With DFT (PBE), we obtain for the (110) surface of BC2N (space group P2221) (5.1 Å film) an ionization energy of 5.63 eV.
With DFT (PBEsol), we obtain for a (110)-oriented surface of zinc blende SnC (space group F-43m) (7.1 Å film, hydrogen-capped) an ionization energy of 4.56 eV.
Calculations on an atomically thin sheet of Sb2S3 with DFT-LDA yield an ionization energy of 5.72 eV.
With DFT (PBEsol), we obtain for a (100)-oriented surface of t-HfO2 (5.4 Å film) an ionization energy of 4.84 eV.
With DFT (PBEsol), we obtain for a (10-10)-oriented surface of hexagonal ZnTe (space group P6_3mc) (11.1 Å film) an ionization energy of 5.17 eV. When ZnTe (cubic) is measured, the ionisation energy is 5.76 eV (298 K, photoelectric threshold).
With DFT (PBEsol), we obtain for a (11-20)-oriented surface of trigonal LaLuO3 (space group P3m1) (3.7 Å film) an ionization energy of 4.54 eV.
Calculations on a (11-20)-oriented surface of wurtzite AlSb (space group P6_3mc) (6.6 Å film) with PBE+D3(BJ) yield an ionization energy of 5.00 eV. Experimentally, AlSb (F-43m) has an ionisation energy of 5.2 eV.
Calculations on an atomically thin sheet of rhombohedral Al2TeSe (space group R3m) (2 layers) with r2SCAN+rVV10 yield an ionization energy of 5.57 eV.